{"formula": "gaseous AlMe(tBu)", "case": "name: (tert-butyl)(methyl)aluminium", "xc": "binary-encounter-Bethe (BEB) theory on Hartree-Fock orbitals with an ωB97M-V threshold", "remark": "not checked against measurements", "electron-impact ionization rate coefficient (Maxwellian electrons, kT = 2 eV) [m³/s]": 1.2e-15, "electron-impact ionization rate coefficient (Maxwellian electrons, kT = 3 eV) [m³/s]": 5.9e-15, "electron-impact ionization rate coefficient (Maxwellian electrons, kT = 5 eV) [m³/s]": 2.9e-14, "electron-impact ionization rate coefficient (Maxwellian electrons, kT = 10 eV) [m³/s]": 1.3e-13}
{"formula": "gaseous Al(OH)", "case": "name: hydroxoaluminium", "xc": "binary-encounter-Bethe (BEB) theory on Hartree-Fock orbitals with an ωB97M-V threshold", "remark": "not checked against measurements", "electron-impact ionization rate coefficient (Maxwellian electrons, kT = 2 eV) [m³/s]": 3.6e-16, "electron-impact ionization rate coefficient (Maxwellian electrons, kT = 3 eV) [m³/s]": 2.3e-15, "electron-impact ionization rate coefficient (Maxwellian electrons, kT = 5 eV) [m³/s]": 1.1e-14, "electron-impact ionization rate coefficient (Maxwellian electrons, kT = 10 eV) [m³/s]": 4.6e-14}
{"formula": "gaseous Rh(MeCp)2", "case": "name: bis(methylcyclopentadienyl)rhodium", "xc": "binary-encounter-Bethe (BEB) theory on Hartree-Fock orbitals with an ωB97M-V threshold", "remark": "not checked against measurements; Hartree-Fock's electronic state may differ from DFT's", "electron-impact ionization rate coefficient (Maxwellian electrons, kT = 2 eV) [m³/s]": 2.7e-15, "electron-impact ionization rate coefficient (Maxwellian electrons, kT = 3 eV) [m³/s]": 1.2e-14, "electron-impact ionization rate coefficient (Maxwellian electrons, kT = 5 eV) [m³/s]": 5.6e-14, "electron-impact ionization rate coefficient (Maxwellian electrons, kT = 10 eV) [m³/s]": 2.4e-13}
{"formula": "gaseous C2H5", "case": "name: ethyl radical", "xc": "binary-encounter-Bethe (BEB) theory on Hartree-Fock orbitals with an ωB97M-V threshold", "remark": "not checked against measurements", "electron-impact ionization rate coefficient (Maxwellian electrons, kT = 2 eV) [m³/s]": 1.9e-16, "electron-impact ionization rate coefficient (Maxwellian electrons, kT = 3 eV) [m³/s]": 1.3e-15, "electron-impact ionization rate coefficient (Maxwellian electrons, kT = 5 eV) [m³/s]": 7.5e-15, "electron-impact ionization rate coefficient (Maxwellian electrons, kT = 10 eV) [m³/s]": 3.9e-14}